Task: estimate the PBE0-D3(BJ)//ωB97X-D3(BJ) result for the gas-phase ion-pair formation e⁻ + EtCp → C5H4⁻ (SMILES [C]1C=CC=C1) + C2H5⁺ + e⁻ (parent molecule: ethylcyclopentadienyl radical) (remark: not checked against measurements).
Answer: thermochemical threshold energy at 0 K 10.83 eV

Q: What does PBE0-D3(BJ)//ωB97X-D3(BJ) give for the gas-phase ion-pair formation e⁻ + ZnHI → ZnI⁺ + H⁻ + e⁻ (remark: not checked against measurements)?
A: The thermochemical threshold energy at 0 K is 10.86 eV.

Q: What does r²SCAN-D4//ωB97X-D3(BJ) give for the gas-phase dissociative ionization e⁻ + CoCl2(OH2) → CoCl(OH2)⁺ + Cl + 2 e⁻ (remark: not checked against measurements)?
A: The thermochemical threshold energy at 0 K is 11.38 eV.

Q: What does PBE0-D3(BJ)//ωB97X-D3(BJ) give for the gas-phase dissociative electron attachment e⁻ + Sn(iPr)(NMe2)3 → Sn(NMe2)3 + iPr⁻ (remark: not checked against measurements)?
A: The thermochemical threshold energy at 0 K is 2.56 eV.